TlBiCr2O6 (space group Pmm2) | HSE | calculated bandgap energy: 0.00 eV
HfSiSe (space group P4/nmm) | GGA-PBEsol (remark: doubtful) | G_VRH: 87.24 GPa | polycrystalline Young's modulus (Hill): 213.8 GPa | stiffness matrix element C11: 229.5 GPa | stiffness matrix element C12: 88.31 GPa | Hill-averaged Poisson ratio: 0.225 | isotropic aggregate VP: 5.224 km/s
NaBiSe2 (space group R-3m) | GGA-PBEsol | mass per unit volume: 6.133 g cm⁻³ | mean nearest-neighbor separation: 2.958 Å | unit-cell parameter a: 4.168 Å | lattice parameter c: 21.06 Å | avg. NN distance at the Bi site (6 neighbors): 2.937 Å [expt.: NaBiSe2 (NaCl type, disordered cations, Fm-3m): density 6.4 g/cm³ (powder, pycnometer)]
WS2, two-dimensional (2D) nanosheet | RPBE | CBM depth below vacuum: 3.86 eV